formula  space group  method  result
monoclinic F6H3KNa2  No. 12  r2SCAN  average distance from K to its 6 nearest neighbors 2.629 angstrom; average distance from Na to its 6 nearest neighbors 2.306 angstrom
monoclinic F2KLi  No. 12  HSE06  average distance from K to its 6 nearest neighbors 2.671 angstrom; average distance from Li to its 6 nearest neighbors 2.148 angstrom
monoclinic BiCsKScTe4  No. 10  r2SCAN  average distance from K to its 6 nearest neighbors 3.595 angstrom; average distance from Cs to its 6 nearest neighbors 3.757 angstrom
monoclinic Fr2H6KRb3  No. 8  r2SCAN  average distance from K to its 6 nearest neighbors 2.940 angstrom; average distance from Rb to its 6 nearest neighbors 3.016 angstrom